Calculated properties

| Crystal | Case | Theory | Remark | Q_Bader of O (ground state) [e] | Atoms-in-molecules (AIM) charge on O with the core vacancy present and its charge counted [e] |
|---|---|---|---|---|---|
| SiO₂ (amorphous, 4.1 surface OH per nm²) | surface O atom (bonded to Si, and to Si of the adsorbate; 0.4 Å below the adsorbate-free surface's top heavy atom) beside the adsorbed product of the step O-H* + Si(nPr)Cl3 → O-SiCl3* + C3H8, coverage 0.69 × 10¹⁴ cm⁻² | r²SCAN on r²SCAN+rVV10 geometries | one small patch, and a learned potential made the glass; the surface is metastable, as it has a lower form; the product may have lower forms | -1.62 | -0.90 |